DFT results

shorted KNbO₃-based FeCAP (P4mm phase, (001) orientation) with Al(001) electrodes, 16 cation planes thick, ending in NbO2 below and KO above, fcc Al strained to fit the film, abrupt single-domain model, polarized away from the top interface, at the interface that the polarization points away from; r2SCAN+rVV10 (remark: not checked against measurements; an electrode reconstructed); interfacial O–Al contact density (O in the film, Al in the electrode) 6.3 per nm²; minimum O(film)–Al(electrode) interatomic distance d_min 1.74 Å; average O–Al contact length (O in the film, Al in the electrode) 1.74 Å; interfacial K–Al contact density (K in the film, Al in the electrode) 31.7 per nm²; minimum K(film)–Al(electrode) interatomic distance d_min 3.14 Å; average K–Al contact length (K in the film, Al in the electrode) 3.41 Å
a shorted capacitor of polar (Pca21) Hf0.5Zr0.5O2 (001) between CoAl(110) electrodes, 8 cation planes thick, ordered alloy, CsCl-type CoAl strained to fit the film, abrupt single-domain model, polarization counted from cubic fluorite, at the interface that the polarization points away from; r2SCAN+rVV10 (remark: not checked against measurements; the electrode is strained by up to 6.9%); interfacial O–Al contact density (O in the film, Al in the electrode) 10.1 per nm²; minimum O(film)–Al(electrode) interatomic distance d_min 1.85 Å; average O–Al contact length (O in the film, Al in the electrode) 1.92 Å; interfacial O–Co contact density (O in the film, Co in the electrode) 7.6 per nm²; minimum O(film)–Co(electrode) interatomic distance d_min 1.93 Å; average O–Co contact length (O in the film, Co in the electrode) 1.98 Å